With r2SCAN molecular dynamics, we obtain for the recoil ejection of TiCl2 from the surface of TiN(100) with 3 Cl substituted for each N at 2.8 per nm², from the bare surface (TiCl$_2$ (bridging ligands included) given a 11.29 eV kick normal to and out of the surface, 3 Ti-N and 5 Cl-Ti bonds to the surface, Ti lying 2.69 Å below the top atom, 0.71 nm² lateral cell, 0 K, one MD run) an atomic-sphere magnetic moment of the TiCl$_2$ group at t = 133.52 fs of 1.40 μB, an atomic-sphere magnetic moment of the TiCl$_2$ group at t = 161.01 fs of 1.43 μB, an atomic-sphere magnetic moment of the TiCl$_2$ group at t = 191.89 fs of 1.39 μB, an atomic-sphere magnetic moment of the TiCl$_2$ group at t = 227.66 fs of 1.42 μB, an atomic-sphere magnetic moment of the TiCl$_2$ group at t = 269.77 fs of 1.58 μB and an atomic-sphere magnetic moment of the TiCl$_2$ group at t = 320.02 fs of 1.48 μB.